DFT results

Compound, Space group, Theory, Shear modulus [GPa], Young's modulus [GPa]
Ta2Nb5B4C4, Immm, r2SCAN, 202, 494
ZnMnN2, P3m1, r2SCAN, 104, 269